defect chalcopyrite CdAl2S4 [I-4] by r2SCAN meta-GGA → density 3.07 g/cm^3, decomposition energy (negative if stable) -42 meV per atom, cohesive energy E$_{c}$ 4.03 eV per atom [experiment: density = 3.06 g/cm³ (thiogallate)]